## TiNbGaC (space group P-6m2)
PET-OMat-S (machine-learned potential) results
bulk modulus: 151 GPa

## InYOSe2 (space group P4/nmm)
DFT (PBEsol) results
elastic constant C33: 114.0 GPa
elastic constant C44: 21.23 GPa
Poisson's ratio (Hill average): 0.312
longitudinal speed of sound in a polycrystal: 4.478 km/s
transverse speed of sound in a polycrystal: 2.342 km/s
elastic Debye temperature: 284.0 K

## CuSbSe2 (space group Pnma), on the lattice of CuSbS2
DFT (PBEsol) results
remark: doubtful: the gap is so narrow that the bands may be crossed or inverted
calculated smallest direct gap: 0.992 eV

## Fr2MoOI5 (space group I4mm)
HISS results
remark: not the ground state
hole mass (harmonic mean over directions): 0.808 m_e
largest spin moment on one atom: 0.488 μB

## SnPd2Ti (space group I4/mmm)
MS1 results
volume: 16.3 Å³ per atom

## NiCuBa2Ge6 (space group Amm2), at 8 GPa
r2SCAN+SOC results
density of states within about 0.2 eV of the Fermi level: 0.298 states/eV per atom

## ZnRbP (space group P4/nmm), on the lattice of KZnP
LDA (VWN) results
calculated band gap: 0.00 eV

## GaPd5Se (space group P4/mmm)
DFT (LDA) results
remark: doubtful: it includes the strain energy of another functional's geometry
formation energy: -0.36 eV per atom

## Zr2S2SeTe (space group P3m1)
DFT (LDA) results
formation energy: -1.40 eV per atom

## Ba4H4At3Cl (space group I4mm)
optB86b-vdW results
volume: 28.6 Å³ per atom

## ZnMgBa6S8 (space group R32)
hybrid DFT (HSE06) results
formation energy: -2.00 eV per atom

## V2TiSiC4 (space group P3m1)
rSCAN results
density of states within about 0.2 eV of the Fermi level: 0.466 states/eV per atom